DFT results

In3Tl3TeS2 (P31m) | DFT (r2SCAN) | high-frequency relative permittivity 18.97
AuCa (Cmcm) | DFT (r2SCAN) | net spin moment 0.0 μB/atom
Cs2TlAsTe (C2/m) | DFT (r2SCAN) | mean atomic volume 45 Å³ per atom
Pb2Cs2O3 (R3m) | r²SCAN+rVV10 | formation energy -1.4 eV/atom
TlNa3F6 (P21/c) | r²SCAN, of the electrons alone, at long wavelengths | refr. index 1.458 | optical birefringence 0.019
AlLi2Cl5 (P21) | r²SCAN+rVV10 | mean atomic volume 23 Å³ per atom
Lu3MnPd4 (Im-3m) | DFT (r2SCAN) | mass density 11.15 g/cc | cohesion energy 4.88 eV/atom | total DOS at the Fermi energy 0.426 per eV per atom
BePt3Li2 (P-3m1) | DFT (r2SCAN) | ρ_ph(300 K) along the most conductive axis 4.71 μΩ-cm | electrical resistivity anisotropy ratio (max/min) 5.39 | electrical resistivity due to phonon scattering at 77 K, calculated with Ziman's formula and the r2SCAN functional 1.13 μΩ-cm | r2SCAN phonon-limited TCR at 300 K 0.366 % per K | τ_Drude (300 K, r2SCAN) 17.0 fs | plasma energy ħω_p (r2SCAN) 6.67 eV